At the r2SCAN meta-GGA level, the 155Gd Mössbauer spectrum of Gd₅Ir₂ (space group C2/c, no. 15) shows an average isomer shift relative to the SmPd₃ source of 0.06 mm/s.
According to r2SCAN meta-GGA, the 155Gd Mössbauer spectrum of Gd₅Au₂Sb (space group I4/mcm, no. 140) has an average isomer shift relative to the SmPd₃ source of 0.29 mm/s.
According to r2SCAN meta-GGA, the 155Gd Mössbauer spectrum of Gd₄GaSbS₉ (space group Aea2, no. 41) has an average isomer shift relative to the SmPd₃ source of 0.55 mm/s.
According to r2SCAN meta-GGA, the 155Gd Mössbauer spectrum of Gd₃ScO₆ (space group Cmc2₁, no. 36) has an average isomer shift relative to the SmPd₃ source of 0.52 mm/s.
At the r2SCAN meta-GGA level, the 155Gd Mössbauer spectrum of Gd₇Pd₃ (space group P6₃mc, no. 186) shows an average isomer shift relative to the SmPd₃ source of 0.08 mm/s.
At the r2SCAN meta-GGA level, the 155Gd Mössbauer spectrum of Gd₃N₂S (space group P-3m1, no. 164) shows an average isomer shift relative to the SmPd₃ source of 0.49 mm/s.
At the r2SCAN meta-GGA level, the 155Gd Mössbauer spectrum of Gd₂Mo₄O₁₅ (space group P-1, no. 2) shows an average isomer shift relative to the SmPd₃ source of 0.59 mm/s.
At the r2SCAN meta-GGA level, the 155Gd Mössbauer spectrum of Gd6Al2GeS14 (space group P3) shows an average isomer shift relative to the SmPd₃ source of 0.58 mm/s.
According to r2SCAN meta-GGA, the 155Gd Mössbauer spectrum of Gd4PdCd (space group F-43m) has an average isomer shift relative to the SmPd₃ source of 0.12 mm/s.
According to r2SCAN meta-GGA, the 155Gd Mössbauer spectrum of Gd₃OSF₅ (space group Pm, no. 6) has an average isomer shift relative to the SmPd₃ source of 0.61 mm/s.
According to r2SCAN meta-GGA, the 155Gd Mössbauer spectrum of Gd₂ReB₆ (space group Pbam, no. 55) has an average isomer shift relative to the SmPd₃ source of 0.41 mm/s.
At the r2SCAN meta-GGA level, the 155Gd Mössbauer spectrum of Gd₃Ga₂ (space group I4/mcm, no. 140) shows an average isomer shift relative to the SmPd₃ source of 0.31 mm/s.
At the r2SCAN meta-GGA level, the 155Gd Mössbauer spectrum of GdY3O6 (space group C2) shows an average isomer shift relative to the SmPd₃ source of 0.48 mm/s.
According to r2SCAN meta-GGA, the 155Gd Mössbauer spectrum of Gd2V2O7 (space group C2) has an average isomer shift relative to the SmPd₃ source of 0.51 mm/s.